First-principles data

Calculations on MnCuP2O7 [C2] with r2SCAN+U yield an electron density of states mass of 12 m_e, an effective density of conduction states at 300 K of 1e+21 per cm³, a distance to the next conduction band of its spin of 3.81 eV, a hole mass of 9.5 m_e, a hole density of states mass of 10 m_e and an effective density of valence states at 300 K of 8e+20 per cm³. With r2SCAN+U, we obtain for potassium nickel phosphate [Pna21] an electron density of states mass of 21 m_e, an effective density of conduction states at 300 K of 2.4e+21 per cm³, a distance to the next conduction band of its spin of 0.00 eV, a hole mass of 11 m_e, a hole density of states mass of 7.6 m_e and an effective density of valence states at 300 K of 5.2e+20 per cm³. With r2SCAN+rVV10, we obtain for Sn2GeI6 [P-31m] an electron density of states mass of 0.42 m_e, an effective density of conduction states at 300 K of 6.8e+18 per cm³, a distance to the next conduction band of 0.54 eV, a hole mass of 1.2 m_e, a hole density of states mass of 3.2 m_e and an effective density of valence states at 300 K of 1.4e+20 per cm³. With r2SCAN meta-GGA, we obtain for TiPb3O6 [Cmc21] an electron density of states mass of 0.76 m_e, an effective density of conduction states at 300 K of 1.7e+19 per cm³, a distance to the next conduction band of 0.84 eV, a hole mass of 1.7 m_e, a hole density of states mass of 4.4 m_e and an effective density of valence states at 300 K of 2.3e+20 per cm³. Calculations on BHSe [C2/m] with r2SCAN+rVV10 yield an electron density of states mass of 0.76 m_e, an effective density of conduction states at 300 K of 1.7e+19 per cm³, a distance to the next conduction band of 1.22 eV, a hole mass of 0.76 m_e, a hole density of states mass of 3.6 m_e and an effective density of valence states at 300 K of 1.7e+20 per cm³. With r2SCAN+rVV10, we obtain for phenanthrene (C14H10) an electron density of states mass of 5.7 m_e, an effective density of conduction states at 300 K of 3.4e+20 per cm³, a distance to the next conduction band of 0.02 eV, a hole mass of 2.6 m_e, a hole density of states mass of 2.4 m_e and an effective density of valence states at 300 K of 9.2e+19 per cm³. With r2SCAN meta-GGA, we obtain for ReLi3H8 [Cm] an electron density of states mass of 2.4 m_e, an effective density of conduction states at 300 K of 9.2e+19 per cm³, a distance to the next conduction band of 1.19 eV, a hole mass of 3.7 m_e, a hole density of states mass of 5.0 m_e and an effective density of valence states at 300 K of 2.8e+20 per cm³. Calculations on InTl3Rb2Cl6 [C2/m] with r2SCAN+rVV10 yield an electron density of states mass of 0.83 m_e, an effective density of conduction states at 300 K of 1.9e+19 per cm³, a distance to the next conduction band of 0.51 eV, a hole mass of 0.77 m_e, a hole density of states mass of 1.7 m_e and an effective density of valence states at 300 K of 5.7e+19 per cm³. Calculations on VBe2CsCl8 [R-3] with r2SCAN+U+rVV10 yield an electron density of states mass of 3.7 m_e, an effective density of conduction states at 300 K of 1.8e+20 per cm³, a distance to the next conduction band of its spin of 1.47 eV, a distance to the conduction bottom of the other spin of 1.29 eV, a hole mass of 4.0 m_e and a hole density of states mass of 5.7 m_e. With r2SCAN+rVV10, we obtain for Sr6AsP2N [P21/c] an electron density of states mass of 0.23 m_e, an effective density of conduction states at 300 K of 2.8e+18 per cm³, a distance to the next conduction band of 0.55 eV, a hole mass of 2.3 m_e, a hole density of states mass of 3.8 m_e and an effective density of valence states at 300 K of 1.9e+20 per cm³. Calculations on Y2AtCl2 [C2/m] with r2SCAN+rVV10 yield an electron density of states mass of 3.1 m_e, an effective density of conduction states at 300 K of 1.3e+20 per cm³, a distance to the next conduction band of 0.02 eV, a hole mass of 9.0 m_e, a hole density of states mass of 10 m_e and an effective density of valence states at 300 K of 8.2e+20 per cm³. Calculations on C16H15N3O5 [P-1] with r2SCAN+rVV10 yield an electron density of states mass of 11 m_e, an effective density of conduction states at 300 K of 9.6e+20 per cm³, a distance to the next conduction band of 0.01 eV, a hole mass of 10 m_e, a hole density of states mass of 7.8 m_e and an effective density of valence states at 300 K of 5.4e+20 per cm³. Calculations on K2GeBr2Cl2 [I4/mmm] with r2SCAN+rVV10 yield an electron density of states mass of 0.89 m_e, an effective density of conduction states at 300 K of 2.1e+19 per cm³, a distance to the next conduction band of 0.00 eV, a hole mass of 0.19 m_e, a hole density of states mass of 0.72 m_e and an effective density of valence states at 300 K of 1.5e+19 per cm³. With r2SCAN meta-GGA, we obtain for Al2Ba3N4 [Pnna] an electron density of states mass of 0.61 m_e, an effective density of conduction states at 300 K of 1.2e+19 per cm³, a distance to the next conduction band of 0.39 eV, a hole mass of 1.8 m_e, a hole density of states mass of 4.3 m_e and an effective density of valence states at 300 K of 2.3e+20 per cm³. With r2SCAN+rVV10, we obtain for C5H10F2N2 [C2/c] an electron density of states mass of 5.4 m_e, an effective density of conduction states at 300 K of 3.1e+20 per cm³, a distance to the next conduction band of 0.07 eV, a hole mass of 4.3 m_e, a hole density of states mass of 8.1 m_e and an effective density of valence states at 300 K of 5.7e+20 per cm³. With r2SCAN meta-GGA, we obtain for Sn3Ca2O8 [C2/m] an electron density of states mass of 0.38 m_e, an effective density of conduction states at 300 K of 5.8e+18 per cm³, a distance to the next conduction band of 3.26 eV, a hole mass of 6.5 m_e, a hole density of states mass of 14 m_e and an effective density of valence states at 300 K of 1.3e+21 per cm³. Calculations on Al10Si2O19 [Cmc21] with r2SCAN meta-GGA yield an electron density of states mass of 0.52 m_e, an effective density of conduction states at 300 K of 9.5e+18 per cm³, a distance to the next conduction band of 0.78 eV, a hole mass of 8.5 m_e, a hole density of states mass of 8.1 m_e and an effective density of valence states at 300 K of 5.8e+20 per cm³. With r2SCAN+U, we obtain for Sr2Co(SeO3)3 [P-1] an electron density of states mass of 9.4 m_e, an effective density of conduction states at 300 K of 7.2e+20 per cm³, a distance to the next conduction band of its spin of 0.07 eV, a hole mass of 21 m_e, a hole density of states mass of 7.7 m_e and an effective density of valence states at 300 K of 5.4e+20 per cm³. With r2SCAN meta-GGA, we obtain for La2Fe2S5 [Cmc21] an electron density of states mass of 5.9 m_e, an effective density of conduction states at 300 K of 3.6e+20 per cm³, a distance to the next conduction band of its spin of 0.13 eV, a hole mass of 1.7 m_e, a hole density of states mass of 3.8 m_e and an effective density of valence states at 300 K of 1.9e+20 per cm³. Calculations on NpPbK2S4 [P2/m] with r2SCAN+rVV10 yield an electron density of states mass of 14 m_e, an effective density of conduction states at 300 K of 1.3e+21 per cm³, a distance to the next conduction band of its spin of 0.04 eV, a hole mass of 0.93 m_e, a hole density of states mass of 1.1 m_e and an effective density of valence states at 300 K of 3e+19 per cm³. Calculations on HfBa3F10 [Cmcm] with r2SCAN meta-GGA yield an electron density of states mass of 6.3 m_e, an effective density of conduction states at 300 K of 4e+20 per cm³, a distance to the next conduction band of 0.01 eV, a hole mass of 16 m_e, a hole density of states mass of 12 m_e and an effective density of valence states at 300 K of 1.1e+21 per cm³. Calculations on C13H13Br3O3 [P-1] with r2SCAN+rVV10 yield an electron density of states mass of 8.8 m_e, an effective density of conduction states at 300 K of 6.6e+20 per cm³, a distance to the next conduction band of 0.02 eV, a hole mass of 5.5 m_e, a hole density of states mass of 5.9 m_e and an effective density of valence states at 300 K of 3.6e+20 per cm³. Calculations on C16H28N2O16S2 [P-1] with r2SCAN+rVV10 yield an electron density of states mass of 7.9 m_e, an effective density of conduction states at 300 K of 5.6e+20 per cm³, a distance to the next conduction band of 0.40 eV, a hole mass of 20 m_e, a hole density of states mass of 10 m_e and an effective density of valence states at 300 K of 8.4e+20 per cm³. With r2SCAN meta-GGA, we obtain for Rb2H2P2O6·2H2O [P21/c] an electron density of states mass of 0.91 m_e, an effective density of conduction states at 300 K of 2.2e+19 per cm³, a distance to the next conduction band of 0.19 eV, a hole mass of 12 m_e, a hole density of states mass of 8.6 m_e and an effective density of valence states at 300 K of 6.3e+20 per cm³.